Computed values

## iron thallium sulfide Fe3TlS3 (P63/m)
DFT (PBE) results
calculated energy gap: 0.00 eV

## Sb2Te3 (diantimony tritelluride), free-standing 2D crystal
DFT (PBEsol) results
calculated energy gap: 0.73 eV

## scandium lead tantalum oxide ScPb2TaO6 (Pmm2)
hybrid DFT (HSE06) results
calculated energy gap: 3.53 eV

## HfGeO4 (hafnium germanate) (P-4m2)
GW (G0W0 from LDA) results
calculated energy gap: 2.11 eV